Calculated properties

HISS run on CuAu-I ordered InGaAs2 (P-4m2), As on Ga's site, net spin 0 μB at charge +2 and 1 μB at charge +1 (remark: such values missed their lab check) finished: lattice relaxation energy in charge state +2, starting from the relaxed structure of charge state +1 = 0.19 eV, Huang–Rhys factor in charge state +2, starting from the geometry of charge state +1 = 10, effective phonon frequency ħΩ for charge state +2 in the +2/+1 configuration coordinate diagram = 18 meV, lattice relaxation energy in charge state +1, starting from the relaxed structure of charge state +2 = 0.19 eV, Huang–Rhys factor in charge state +1, starting from the geometry of charge state +2 = 11, effective phonon frequency ħΩ for charge state +1 in the +2/+1 configuration coordinate diagram = 18 meV
rev-vdW-DF2 run on saddle point for F migration into the Nb(110) surface, fluorine coverage 1.6 nm⁻², connecting the most favorable sites on the surface and at most 2.15 Å beneath it finished: F local-mode frequency, lower of two normal to the migration path, host frozen = 383 1/cm, upper transverse-mode frequency of fluorine in the rigid-lattice approximation = 518 1/cm
ωB97M-V//ωB97X-D3(BJ) run on gas-phase reaction of RhCl3 with H2O giving the oxidative-addition product RhH(OH)Cl3 (remark: this method missed its lab check on transition metals' reaction enthalpies; a ground state's spin is unsure; a species has a lower, rearranged form) finished: ΔH_rxn at 298 K = 131.0 kJ/mol, Gibbs free energy of reaction at 100 °C and 1 bar = 181.4 kJ/mol, Gibbs free energy of reaction at 200 °C and 1 bar = 194.6 kJ/mol, Gibbs free energy of reaction at 300 °C and 1 bar = 207.4 kJ/mol, Gibbs free energy of reaction at 400 °C and 1 bar = 220.0 kJ/mol
optB88-vdW on rev-vdW-DF2 geometries run on clean Re(0001), ordered monolayer of the amine C6H7N (R-NH2 → RNH2*, R = phenyl), molecular coverage 3.81 nm⁻², 2 per periodic cell (remark: not checked against measurements; not every molecule is bonded to the surface; a ring has leant over, and binds through its carbons) finished: ΔE_rxn per molecule (vs uncoated surface + gas, negative if favourable) = -1.31 eV
PBEsol + harmonic transition-state theory on rescaled r2SCAN geometries and vibrations run on orthorhombic MoN (Pnma), migration of the bromine interstitial, Br on the N site with that atom kicked out in the ground state, along the fastest diffusion direction, [010], HBr and H2 at 1 bar each, assuming a dilute solution and no compound formation (remark: not checked against measurements; the defect's cell may have distorted, which slightly raises its energy; the small cell strains the interstitial, raising its energy; the small cell strains the saddle, raising its energy; the barrier along one axis is at rougher settings; one hop wasn't confirmed by a DFT saddle, so a barrier may be higher; a lower path may have been missed) finished: log₁₀[Φ/(atoms m⁻¹ s⁻¹)] at 100 °C = -165.7, log₁₀[Φ/(atoms m⁻¹ s⁻¹)] at 400 °C = -84.6, log₁₀[Φ/(atoms m⁻¹ s⁻¹)] at 800 °C = -47.0
PBEsol on HSE06 geometries run on MgO, lithium-on-magnesium substitution, charge 0, spin 1/2, about C4v symmetry, nucleus: Mg with 6 O at 2.06 to 2.14 Å, 2.14 Å from the atom with the most spin, mean of 4 alike (remark: HSE06, which gave the structure, may spread the hole too far) finished: magnesium-25 quadrupole coupling constant eQV_zz/h = 0.57 MHz, local spin population from Voronoi analysis = -0.003 electrons
a mean-field microkinetic model on rev-vdW-DF2 (worse than guessing on published processes) run on deposition of platinum on Pt(111) by thermal ALD cycles of Pt(CH3)2(1,5-C8H12)/N2H4, doses: 10 Pa for 2 s then 100 Pa for 10 s, with 5 s purges, cod: 1,5-cyclooctadiene (remark: this model missed its lab check; the precursor already loosens a ligand as it lands; the model has no sink for the precursor's carbon, so any that stays limits growth; rests on which adsorbates are assumed to crowd each other; the precursor may go on decomposing, so the real window may end far lower; the film may be impure) finished: ALD window lower temperature limit, 50–400 °C scan = 400 °C
HSE06 ΔSCF on r2SCAN geometries run on amorphous 2:1:2 indium-gallium-zinc oxide, Zn atom (neighbours O at 1.89, 1.98, 1.99 and 2.09 Å; nearest metal Zn at 3.20 Å), no defects, quench #6 (remark: not checked against measurements; a learned potential made the glass) finished: E_B(Zn 2p) − ⟨E_B(Zn 2p, defect-free film)⟩ = -0.13 eV
r2SCAN+rVV10 run on initially bare GaN(10-10), after replacing 6.1 N per nm² by 3 F each, 0.99 nm² cell (remark: a rebuilt layer, which a real surface needn't reach) finished: ΔE_vac vs. the unmodified surface (referenced to the potential deep in the slab) = 2.72 eV
rev-vdW-DF2 run on Ni(CH2CHCH2)Cp adsorbed on Ni-terminated δ-Ni2Si(100) (axes b < a < c) precovered with 7.6 H per nm², surface cell area 1.05 nm² (remark: this method missed its lab check on clean surfaces) finished: E_f relative to CpNi(allyl)(g) = -1.90 eV
ωB97M-V/SMD//B3LYP-D4 run on first transition state in the aqueous cleavage of the Sc-O bond of Sc(OH)2(H2O)-OSi(OH)3 (a cluster model of a silicate of Sc) by HF, 3 further explicit waters, etchant at 1 mol/L, a path on which the metal first binds the new group; at this point: Sc-F forms finished: Wiberg bond index of the Sc–O bond to the leaving group = 0.71, IAO partial charge of the central Sc = 1.41 e, IAO atomic charge on the departing O atom = -0.99 e, Wiberg bond order (WBO) of the forming scandium–fluorine bond = 0.08
HSE06 run on tetragonal (P42/nmc) Hf0.5Zr0.5O2 with Gd on 6.25% of the cation sites, Si on 3.12% of the cation sites and compensating vacancies on 1.56% of the O sites, stress-free, one quasi-random Zr15Hf14Gd2SiO63 cell (remark: the same calculation in r2SCAN+rVV10 missed its lab check) finished: one third of the trace of the static dielectric tensor at fixed strain = 36.9, lowest eigenvalue of the clamped static dielectric tensor = 20.5, second-largest principal static permittivity at constant strain = 41.8, greatest principal value of the static relative permittivity tensor at zero strain change = 48.5
r2SCAN run on Bi at the [-111] Σ13 (431) symmetric tilt grain boundary in fcc Cu, area per solute atom of 0.98 nm² (remark: only its sign was checked against measurements) finished: solute-induced change in the work of separation per solute atom in the Rice-Wang model, lowest-energy site on either fracture surface (negative = embrittling) = -1.80 eV, solute-induced change in work of separation, with the solute at its most stable site on either fracture surface = -0.29 J/m²
optB88-vdW//rev-vdW-DF2 run on CH2CH2OH adsorbed on Ir(111) precovered with 1.9 (MeCp) per nm², 1.61 nm² cell (remark: the same calculation in rev-vdW-DF2 missed its lab check on clean surfaces) finished: formation energy relative to CH4(g), H2O(g) and H2(g) = 1.28 eV
DD-PBE0 on HSE06 geometries run on monoclinic HfO2 (P21/c), Si on Hf's site next to Zr on Hf's site, charge +1, spin 1/2, about C1 symmetry, nucleus: Zr with 7 O at 2.01 to 2.52 Å, part of the defect, 4.1 Å from the atom with the most spin (remark: the isotropic part lacks core polarization) finished: ⁹¹Zr anisotropic hyperfine coupling constant b (A∥ = a + 2b) = -0.65 MHz
PBEsol run on Be-Hf co-doped wurtzite GaN with 16.7% Be and 16.7% Hf on the cation sites, stress-free, Ga32Be8Hf8N48 SQS supercell, one configuration (remark: not checked against measurements) finished: k_t^2 = 9.4 %
transition-state theory on r2SCAN+rVV10 run on Mg adatom on Al(110) (remark: this method missed its lab check on barriers; the prefactor is assumed, and may be tenfold off) finished: adatom-surface atom exchange rate per path at 25 °C = 5.8e+06 s⁻¹, adatom-surface atom exchange rate per path at 100 °C = 8.5e+07 s⁻¹, adatom-surface atom exchange rate per path at 250 °C = 1.8e+09 s⁻¹, adatom-surface atom exchange rate per path at 400 °C = 1e+10 s⁻¹
HSE06 on r2SCAN geometries run on amorphous In-Ga-Zn oxide (In:Ga:Zn = 3:2:1), In atom (bonded to 6 O at 2.11 to 2.45 Å), defect-free, quenched sample 7 (remark: such values missed their lab check, which had only other elements; a learned potential made the glass) finished: quadrupole coupling constant C_Q of ¹¹⁵In = 98 MHz
optB88-vdW//rev-vdW-DF2 run on AlI3* → AlI2* + I* elementary reaction on Al-terminated Al3Ti ((110) facet) with an I precoverage of 6.4 per nm², surface cell area 1.4 nm² (remark: the same calculation in rev-vdW-DF2 missed its lab check on clean surfaces' barriers; the layer rearranges into a higher form than its reference, and a lower one may exist; an adsorbed state may be short-lived; it may split as it lands; the layer has a lower arrangement that the search missed; the surface itself rearranges; only an estimate, as no saddle converged; the reactant is unbound in this method, so this means little) finished: barrier height from the adsorbed reactant to the transition state = 0.51 eV
HSE06 run on ZnO, interstitial hydrogen paired with a copper-on-zinc substitution, spin-polarized, total moment 1 μB at charge state +1 and 0 μB at charge state 0 (remark: such values missed their lab check) finished: FWHM at 0 K of the luminescence from hole capture by a centre of charge 0 = 0.43 eV
rev-vdW-DF2 run on reaction Ru(Me-amd)2(CO)2* → Ru(CH3NC(CH3)NCH2)(Me-amd)(CO)2* + H* on Ru(0001) precovered with 15.7 Zn per nm², 1.59 nm² cell, Me-amd: N,N'-dimethylacetamidinate finished: C-H bond length in the transition state (breaking bond) = 2.23 Å, ν‡ (magnitude of the imaginary frequency, fixed slab) = 298 1/cm, Bader charge on the adsorbate in the transition state (net) = 0.00 e, ZPVE correction to the forward barrier height = -0.19 eV
LAK with a full core hole on r2SCAN geometries run on a-InGaZnO4 (low density, 5.24 g/cc), O atom (neighbours Ga at 1.85 Å (which has 4 O), Zn at 1.98 Å (4 O), In at 2.17 Å (6 O)), pristine, quenched model 8, 1 eV broadening, energies calibrated against the measured ZnO peak (remark: not checked against measurements; a learned potential made the glass) finished: O K-edge XAS peak cross-section (1st of 2 peaks) = 0.75 Mb, O K-edge XAS peak cross-section (peak 2 of 2) = 1.15 Mb
CCSD(T) with measured sublimation enthalpies and rev-vdW-DF2's formation energy of the solid run on reaction 1/2 [ScBr3]2(g) + 3 [AlI3]2(g) + 6 H2(g) → Al3Sc(s) + 3 AlBrI2(g) + 12 HI(g) finished: ΔH_298K for the reaction = 14.97 eV
RPBE//r2SCAN+rVV10 run on α-SiO2(0001) (quartz, bare siloxane termination + 3.5 adsorbed HCl per nm²), reaction HCl(g) → HCl(surface, split or whole), 1.44 nm² surface cell (remark: not checked against measurements; a rebuilt layer, which a real surface needn't reach) finished: mean energy of reaction for raising the coverage from 2.8 per nm² to this value = -0.35 eV
r2SCAN ΔSCF on HSE06 geometries run on amorphous Al2O3 on amorphous InGaZnO4, Ga atom (bonded to 4 O at 1.89 to 2.01 Å and 1 S at 2.24 Å; bonded to the added S; 0.7 Å into the amorphous InGaZnO4 from the interface) at an O vacancy with added S (charge 0; 2.6 Å into the amorphous InGaZnO4 from the interface) in a stack (remark: atoms' shifts narrowly missed their lab check; one small model of the interface) finished: Ga 2p BE shift vs. the same atom without the defect = 0.09 eV
LAK with a full core hole on r2SCAN geometries run on amorphous GaZnO_x (Ga/Zn = 2/1), O atom (of a hydroxyl; neighbours Ga at 1.92 Å (which has 4 O), Zn at 2.01 Å (4 O), Zn at 2.18 Å (4 O); H at 0.985 Å; 0.98 Å from the defect) at interstitial H (charge +1; as a hydroxyl; nearest metals Ga at 2.4 Å, Zn at 2.5 Å, Ga at 2.7 Å, Ga at 2.8 Å and Zn at 2.8 Å) (remark: such values missed their lab check; a learned potential made the glass) finished: shift in the O K-edge absorption threshold with respect to the same atom without the defect = 2.58 eV, O K-edge NEXAFS centroid shift referenced to the same atom without the defect = 0.96 eV
r2SCAN+rVV10//rev-vdW-DF2 run on Si3H8* → SiH3SiH2SiH2* + H* on Co/Si-terminated CoSi(100) with 4.3 preadsorbed PF3 per nm², surface cell area 1.17 nm² (remark: the same calculation in rev-vdW-DF2 missed its lab check on clean surfaces' barriers; an adsorbed state may be short-lived; the slab's lower magnetic state isn't used) finished: reverse activation barrier from the separately adsorbed products = 0.11 eV
r2SCAN run on amorphous 1:4:1 indium-gallium-zinc oxide, O atom (bonded to 1 In and 2 Ga; 3.49 Å from the defect) at an O vacancy holding one H (charge +1; as H on metal; the missing O was bonded to 1 In and 2 Ga; nearest metals Ga at 1.8 Å, Ga at 1.9 Å, In at 2.4 Å, Ga at 3.2 Å and Ga at 3.5 Å) (remark: such values missed their lab check; a learned potential made the glass; the sign means little, as η is near 1) finished: C_Q(¹⁷O) = -4.10 MHz, η_Q = 1
r2SCAN+rVV10 run on CH4 adsorbed on the bare a-Al2O3 surface (a = amorphous), undissociated, 0.90 molecules/nm² (remark: one small patch, and a learned potential made the glass) finished: substrate deformation energy E_def,sub = 0.05 eV, distortion energy of the adsorbate, E_dist,ads = 0.02 eV, interaction energy of the deformed adsorbate and surface = -0.35 eV, adsorption energy contribution from nonlocal vdW correlation = -0.10 eV, adsorption-induced change in zero-point energy = 0.04 eV, highest normal-mode wavenumber of the adsorbate in the harmonic approximation = 3160 1/cm
PBEsol on r2SCAN geometries run on an extra Zr atom in hydrogenated amorphous silicon nitride (SiN:H) with 20% H, charge +2, Fermi level at mid-gap, mean over cells' lowest sites (remark: not checked against measurements; the glass is a bond-switching model) finished: incorporation energy with respect to bulk Zr = 0.22 eV, dissolution energy with respect to a free Zr atom = -6.57 eV
r2SCAN ΔSCF on HSE06 geometries run on SiO2/Si0.75Ge0.25(001) strained to Si, Si atom (bonded to 3 Si at 2.35 to 2.41 Å and 1 Ge at 2.58 Å; 3.6 Å from the defect's centre; 7.7 Å into the Si0.75Ge0.25 from the interface) at a Ge vacancy (charge 0; 7.7 Å into the Si0.75Ge0.25 from the interface) in a stack (remark: atoms' shifts narrowly missed their lab check; one small model of the interface; the alloy is an ordered stand-in; the frozen core made Si's shifts 12% too large in test molecules) finished: Si 2p BE shift vs. the same atom without the defect = 0.07 eV
RPBE//r2SCAN+rVV10 run on W(110) with a single adatom, reaction W(CO)2* + CO(g) → W(CO)3* at the added W atom (originally bonded to 4 W), 1.77 nm² surface cell (remark: not checked against measurements; a state may be metastable) finished: reaction energy ΔE for taking up the ligand = -1.42 eV